Simulation summary

Rh3Se8 [R-3] was studied in r²SCAN, where its intraband plasma frequency equals 2.37 eV, its r.m.s. Fermi speed equals 3.95 ×10⁵ m/s, its interconnect figure of merit ρλ equals 36.7 ×10⁻¹⁶ Ω m², its minimum plasma energy ħω_p equals 1.08 eV, its ωp,max equals 2.80 eV and its ρ × λ (best axis) equals 26.7 ×10⁻¹⁶ Ω m². Within r²SCAN, MnPd14Sn [P4/mmm] is found to have an intraband plasma frequency of 4.34 eV, a r.m.s. Fermi speed of 3.28 ×10⁵ m/s, an interconnect figure of merit ρλ of 10.2 ×10⁻¹⁶ Ω m², a minimum plasma energy ħω_p of 3.97 eV, an ωp,max of 4.51 eV and a ρ × λ (best axis) of 9.59 ×10⁻¹⁶ Ω m². MgHf2CoIr2Al2 [P-4m2] was studied in r²SCAN, where its intraband plasma frequency equals 2.68 eV, its r.m.s. Fermi speed equals 3.42 ×10⁵ m/s, its interconnect figure of merit ρλ equals 25.0 ×10⁻¹⁶ Ω m², its minimum plasma energy ħω_p equals 2.55 eV, its ωp,max equals 2.74 eV and its ρ × λ (best axis) equals 23.2 ×10⁻¹⁶ Ω m². Within r²SCAN, LaNiAs [P63/mmc] is found to have an intraband plasma frequency of 2.44 eV, a r.m.s. Fermi speed of 3.94 ×10⁵ m/s, an interconnect figure of merit ρλ of 33.6 ×10⁻¹⁶ Ω m², a minimum plasma energy ħω_p of 1.58 eV, an ωp,max of 2.77 eV and a ρ × λ (best axis) of 26.9 ×10⁻¹⁶ Ω m². Ca3IrSn3 [C2/m] was studied in r²SCAN, where its intraband plasma frequency equals 2.87 eV, its r.m.s. Fermi speed equals 4.18 ×10⁵ m/s, its interconnect figure of merit ρλ equals 28.5 ×10⁻¹⁶ Ω m², its minimum plasma energy ħω_p equals 1.50 eV, its ωp,max equals 4.31 eV and its ρ × λ (best axis) equals 13.1 ×10⁻¹⁶ Ω m². Ti2RhPdCu2Al2 [P-4m2] was studied in r²SCAN, where its intraband plasma frequency equals 3.17 eV, its r.m.s. Fermi speed equals 2.92 ×10⁵ m/s, its interconnect figure of merit ρλ equals 14.8 ×10⁻¹⁶ Ω m², its minimum plasma energy ħω_p equals 3.14 eV, its ωp,max equals 3.19 eV and its ρ × λ (best axis) equals 14.5 ×10⁻¹⁶ Ω m². PdUSe3 [Pnma] was studied in r²SCAN, where its intraband plasma frequency equals 0.35 eV, its r.m.s. Fermi speed equals 1.49 ×10⁵ m/s, its interconnect figure of merit ρλ equals 658 ×10⁻¹⁶ Ω m², its minimum plasma energy ħω_p equals 0.28 eV, its ωp,max equals 0.38 eV and its ρ × λ (best axis) equals 556 ×10⁻¹⁶ Ω m². Within r²SCAN, Mg2Ni2Ge [Immm] is found to have an intraband plasma frequency of 5.47 eV, a r.m.s. Fermi speed of 7.29 ×10⁵ m/s, an interconnect figure of merit ρλ of 12.7 ×10⁻¹⁶ Ω m², a minimum plasma energy ħω_p of 3.25 eV, an ωp,max of 8.02 eV and a ρ × λ (best axis) of 6.30 ×10⁻¹⁶ Ω m². Within r²SCAN, Hf2BiAs [R3m] is found to have an intraband plasma frequency of 1.15 eV, a r.m.s. Fermi speed of 4.06 ×10⁵ m/s, an interconnect figure of merit ρλ of 161 ×10⁻¹⁶ Ω m², a minimum plasma energy ħω_p of 0.80 eV, an ωp,max of 1.29 eV and a ρ × λ (best axis) of 132 ×10⁻¹⁶ Ω m². Within r²SCAN, Y5PtAu4 [P4/mmm] is found to have an intraband plasma frequency of 5.07 eV, a r.m.s. Fermi speed of 6.32 ×10⁵ m/s, an interconnect figure of merit ρλ of 12.8 ×10⁻¹⁶ Ω m², a minimum plasma energy ħω_p of 4.45 eV, an ωp,max of 5.35 eV and a ρ × λ (best axis) of 11.4 ×10⁻¹⁶ Ω m². Within r²SCAN, Zr2FeCo3 [R-3m] is found to have an intraband plasma frequency of 3.11 eV, a r.m.s. Fermi speed of 2.77 ×10⁵ m/s, an interconnect figure of merit ρλ of 15.6 ×10⁻¹⁶ Ω m², a minimum plasma energy ħω_p of 3.01 eV, an ωp,max of 3.31 eV and a ρ × λ (best axis) of 13.7 ×10⁻¹⁶ Ω m². SrY3Ru [P63/mmc] was studied in r²SCAN, where its intraband plasma frequency equals 1.73 eV, its r.m.s. Fermi speed equals 2.48 ×10⁵ m/s, its interconnect figure of merit ρλ equals 44.8 ×10⁻¹⁶ Ω m², its minimum plasma energy ħω_p equals 1.52 eV, its ωp,max equals 2.08 eV and its ρ × λ (best axis) equals 34.1 ×10⁻¹⁶ Ω m². Cu2Ag5Zn4 [C2/m] was studied in r²SCAN, where its intraband plasma frequency equals 7.55 eV, its r.m.s. Fermi speed equals 11.4 ×10⁵ m/s, its interconnect figure of merit ρλ equals 10.4 ×10⁻¹⁶ Ω m², its minimum plasma energy ħω_p equals 7.47 eV, its ωp,max equals 7.67 eV and its ρ × λ (best axis) equals 9.86 ×10⁻¹⁶ Ω m². SrSc(BO3)2 [R-3] was studied in r²SCAN, where its intraband plasma frequency equals 0.80 eV, its r.m.s. Fermi speed equals 0.75 ×10⁵ m/s, its interconnect figure of merit ρλ equals 65.8 ×10⁻¹⁶ Ω m², its minimum plasma energy ħω_p equals 0.45 eV, its ωp,max equals 0.92 eV and its ρ × λ (best axis) equals 51.1 ×10⁻¹⁶ Ω m². Within r²SCAN, YZn2Ge2 [Cmcm] is found to have an intraband plasma frequency of 4.88 eV, a r.m.s. Fermi speed of 8.05 ×10⁵ m/s, an interconnect figure of merit ρλ of 17.8 ×10⁻¹⁶ Ω m², a minimum plasma energy ħω_p of 3.34 eV, an ωp,max of 5.63 eV and a ρ × λ (best axis) of 14.1 ×10⁻¹⁶ Ω m². Y5CS5 [C2/m] was studied in r²SCAN, where its intraband plasma frequency equals 2.91 eV, its r.m.s. Fermi speed equals 6.04 ×10⁵ m/s, its interconnect figure of merit ρλ equals 35.7 ×10⁻¹⁶ Ω m², its minimum plasma energy ħω_p equals 2.63 eV, its ωp,max equals 3.29 eV and its ρ × λ (best axis) equals 28.5 ×10⁻¹⁶ Ω m².